{"compound": "zincblende GaP", "system": "zinc-tellurium pair (Zn_Ga–Te_P), charge 0, atom: Te with 3 Ga at 2.61 Å and 1 Zn at 2.65 Å, part of the defect", "method": "r2SCAN ΔSCF", "remark": "such values missed their lab check, which had only other elements; one k-point can split like atoms by about 0.3 eV", "Te 3d BE shift referenced to the tellurium-on-phosphorus defect with charge +1 [eV]": -0.52, "Te 3d initial-state CLS vs. Te_P (q = +1) [eV]": -0.55, "Te 3d XPS shift due to final-state effects (referenced to tellurium substituting for phosphorus in the +1 charge state) [eV]": 0.03}
{"compound": "zinc-blende CdTe", "space_group": "F-43m", "system": "Ag on Cd's site next to a vacancy of Te, charge +1, atom: Te with 1 Ag at 2.71 Å and 3 Cd at 2.80 to 2.82 Å, 2.7 Å from the defect", "method": "r2SCAN ΔSCF", "remark": "such values missed their lab check, which had only other elements", "change in tellurium 3d binding energy from its perfect-crystal value [eV]": 0.04, "Te 3d BE shift due to initial-state effects, relative to the perfect lattice [eV]": 0.02, "screening contribution to the Te 3d binding-energy shift with respect to the pristine crystal [eV]": 0.02}